With PBEsol ΔSCF on r2SCAN+rVV10 geometries, we obtain for a surface Ru atom (bonded to H and 9 Ru, and to N of the adsorbate; 0.1 Å above the adsorbate-free surface's top heavy atom) beside the adsorbed product of the step NH2* → NH* + H* (earlier: NH2 is adsorbed alone) on pristine Ru(0001) (coverage 0.99 per nm²) (remark: the product may have lower forms) a Ru 3d5/2 core-electron binding energy (CEBE) from EF on a scale anchored to one measured line of 279.92 eV and a Ru 3d5/2 binding energy shift relative to the substrate peak of -0.07 eV.